DFT results

UBaRbS₄ (#107) was studied in r2SCAN+rVV10, where its energy above hull (E_hull) equals 5 meV atom⁻¹, its cohesive energy Ec equals 4.93 eV atom⁻¹, its mass density equals 4.57 g cm⁻³ and its ΔEf with SOC equals -1.888 eV atom⁻¹. Within r2SCAN meta-GGA, Be₂AgNaCl₆ (#15) is found to have a r2SCAN band gap without spin-orbit coupling of 4.21 eV.